{"compound": "bare Si(001)-2×1 surface", "system": "reaction SiH2(g) → SiH2* (addition to dangling bonds; the Si atom bridges the two sites) at neighbouring atoms of two dimers in one row (bare Si and bare Si), 2.36 nm² cell", "method": "RPBE//r2SCAN+rVV10", "remark": "not checked against measurements; a structure isn't fully relaxed; one of the step's bonds has already formed", "adsorption energy before reaction (negative if bound) [eV]": -2.97}
{"compound": "bare Ru(0001)", "system": "reaction Hf(NEtMe)4 → C12H31HfN4* + H* (by C-H scission; Hf(NEtMe)4 = tetrakis(ethylmethylamido)hafnium) at a full inhibitor layer of aniline (bound by aniline → C6H6N* + ½ H2; 1.9 per nm²), less one molecule per cell,, 1.57 nm² cell, gas at 10 Pa", "method": "transition-state theory on rev-vdW-DF2//r2SCAN+rVV10", "remark": "not checked against measurements; assumes that the H is carried off; with estimated vibrations", "log10 of the net rate per site in s⁻¹, ignoring competing reactions (150 °C)": 4.1, "log10 of the net rate per site in s⁻¹, ignoring competing reactions (250 °C)": 4.1, "log10 of the net rate per site in s⁻¹, ignoring competing reactions (350 °C)": 4.0}
{"compound": "pristine copper (111) substrate", "system": "F atom (bonded to Ge, and to Cu of the surface; F-Ge 1.97 Å, F-surface Cu 2.01 Å; one of 2 alike) of intact adsorbed GeF4, coverage 1.14 per nm²", "method": "PBEsol ΔSCF on r2SCAN+rVV10 geometries", "remark": "not checked against measurements; at best metastable, as a reacted form is lower", "core-level F 1s binding-energy shift (relative to F bonded to Ge in gaseous GeF4, after adding the adsorbate-free surface's work function) [eV]": -5.90}
{"compound": "gaseous CaH2⁺", "system": "doublet, rearranged, cation of: calcium dihydride", "method": "ωB97X-D3(BJ)", "harmonic wavenumber (mode 1 of 3 in ascending order) [cm-1]": 281, "harmonic wavenumber (mode 2 of 3 in ascending order) [cm-1]": 448, "harmonic wavenumber (mode 3 of 3 in ascending order) [cm-1]": 4334}
{"compound": "the reaction CH3N(CH3)CHCH2* → CH3N(CH3)CCH2* + H* on Al/Ni-terminated NiAl(110)", "method": "harmonic transition-state theory on r2SCAN+rVV10//rev-vdW-DF2", "remark": "the same calculation in rev-vdW-DF2 missed its lab check on barriers", "log10 of the forward rate constant in s⁻¹ (200 °C)": 4.2, "log10 of the forward rate constant in s⁻¹ (300 °C)": 5.8, "log10 of the forward rate constant in s⁻¹ (400 °C)": 7.0, "log10 of the backward rate constant in s⁻¹ (300 °C, per site at unit coverages)": 4.4, "log10 of the reaction probability per collision from the gas (300 °C)": -3.0}
{"compound": "dmbd adsorbed on Ru/Si-terminated CsCl-type RuSi(110)", "system": "dmbd: 2,3-dimethylbutadiene", "method": "rev-vdW-DF2", "remark": "this method missed its lab check", "adsorption energy (negative if bound) [eV]": -1.52, "formation energy (against CH4(g) and H2(g)) [eV]": 4.29}
{"compound": "bare RuAl(110)", "system": "surface Al atom (bonded to 6 Ru and 4 Al, and to Ga of the adsorbate; 0.1 Å below the adsorbate-free surface's top heavy atom) beside intact adsorbed GaEt3, coverage 1.00 per nm²", "method": "r2SCAN ΔSCF on r2SCAN+rVV10 geometries", "remark": "its lab check passed, but had no case like this; partly dissociated, with a bond stretched by over 18%; its calibration, in a metal, may not carry over; at best metastable, as a reacted form is lower", "core-level Al 2p3/2 binding energy (from the Fermi level, calibrated to one measured line) [eV]": 71.78}
{"compound": "fcc-Al Σ9 ATGB with boundary planes (771) and (-5-57) and rotation axis [1-10]", "method": "r²SCAN", "shortest Al-Al distance [Å]": 2.57}
{"compound": "C2H4* → CH2CH* + H* on the Al-terminated θ-CuAl2(001) surface", "method": "harmonic transition-state theory on rev-vdW-DF2", "remark": "this method missed its lab check on barriers", "log10 of the forward rate constant in s⁻¹ (200 °C)": -0.2, "log10 of the forward rate constant in s⁻¹ (300 °C)": 2.1, "log10 of the forward rate constant in s⁻¹ (400 °C)": 3.7, "log10 of the backward rate constant in s⁻¹ (300 °C, per site at unit coverages)": 1.8, "log10 of the reaction probability per collision from the gas (300 °C)": -4.6}
{"compound": "gas-phase dissociative electron attachment e⁻ + HfCp2H → HfCpH + Cp⁻", "method": "PBE0-D3(BJ)//ωB97X-D3(BJ)", "remark": "not checked against measurements; a ground state's spin is unsure; a structure keeps a stray imaginary mode", "thermochemical threshold energy at 0 K [eV]": 3.13}
{"compound": "Ru(OH)4(g) dissociating to Ru(OH)3(g) and OH(g)", "method": "B2GP-PLYP-D3(BJ)//ωB97X-D3(BJ)", "remark": "not checked against measurements", "bond dissociation energy at 0 K [eV]": 2.92}
{"compound": "fragmentation of adsorbed SiH3SiH into SiH3 and SiH adspecies on Si-terminated t-MoSi2(112)", "method": "RPBE//rev-vdW-DF2", "remark": "not checked against measurements; the surface itself rearranges", "reaction energy (each species adsorbed separately) [eV]": -0.35}
{"compound": "amorphous indium gallium zinc oxide with an atomic ratio of In:Ga:Zn = 5:1:6", "system": "In atom (bonded to 5 O; to 6 O without the defect; 2.86 Å from the defect) at interstitial H (charge -1; as a hydroxyl; nearest metals In at 2.5 Å, In at 2.6 Å, Zn at 2.6 Å, Zn at 2.7 Å and In at 2.9 Å)", "method": "r²SCAN", "remark": "not checked against measurements; a learned potential made the glass; it may ionize in a larger cell; metals trap two of the electrons, and in HSE06 such forms are almost never as stable as charge +1; includes a lasting rearrangement of the glass; without the cell's charged background, about 0.2 eV higher per unit of positive charge; with the core hole its sign may differ", "initial-state In 1s binding-energy shift (relative to its element's mean in the defect-free film) [eV]": 0.32, "initial-state In 1s binding-energy shift (relative to the same atom without the defect) [eV]": 0.23}
{"compound": "the gas-phase dissociative electron attachment e⁻ + AlMe(OH) → AlMe + OH⁻", "method": "r2SCAN-D4//ωB97X-D3(BJ)", "remark": "not checked against measurements", "thermochemical threshold energy at 0 K [eV]": 2.57}
{"compound": "interstitial O near the interface of amorphous Al2O3 on amorphous InGa3Zn2O8", "system": "6.4 Å into the amorphous InGa3Zn2O8 from interface 2, bonded to 1 O at charge +2, bonded to 1 Ga + 2 In + 1 Zn at charge -2", "method": "TASK", "remark": "one site in one model; the defect moves or rebonds away from this site; the same calculation in HSE06 missed its lab check", "effective correlation energy U (charge +1) [eV]": -0.02, "effective correlation energy U (charge 0) [eV]": 0.54, "effective correlation energy U (charge -1) [eV]": -0.56}
{"compound": "LaCl3 surface with (10-10) orientation", "system": "reaction La* + 3 Cl* + 2 Hhfac(g) → La vacancy + LaCl(hfac)2(g) + 2 HCl(g) at a top La atom (originally bonded to 8 Cl), 1.96 nm² cell", "method": "rev-vdW-DF2//r2SCAN+rVV10", "remark": "r2SCAN+rVV10 missed its lab check on which materials etch", "overall reaction energy per atom removed [eV]": 3.53}